Calculated properties

Calculations on a (111) slab of YCoSi<sub>2</sub> (Cmcm) (spin polarisation off) with r2SCAN yield an E<sub>vac</sub> − E<sub>F</sub> of 4.24 eV.